formula & case & functional & remark & kinetic energy (KE) of the substrate atoms at a simulation time of 1.2 fs [eV] & kinetic energy (KE) of the substrate atoms at a simulation time of 9.9 fs [eV] & kinetic energy (KE) of the substrate atoms at a simulation time of 18.5 fs [eV] & kinetic energy (KE) of the substrate atoms at a simulation time of 27 fs [eV] & kinetic energy (KE) of the substrate atoms at a simulation time of 35.4 fs [eV] & kinetic energy (KE) of the substrate atoms at a simulation time of 43.3 fs [eV] \\
\hline
F-terminated Si(100)-(2×1) (one F per dimer atom) & one impact of a neutral 5 eV F atom, along the normal, straight-in line passing 1.31 Å from Si (z = −2.5 Å) and 0.63 Å from Si (z = −3.9 Å), z from the top, slab at 0 K, depth convention positive below the host's highest atom & r²SCAN molecular dynamics & one trajectory, not a mean & 0.00 & 0.01 & 0.01 & 0.05 & 0.14 & 0.28 \\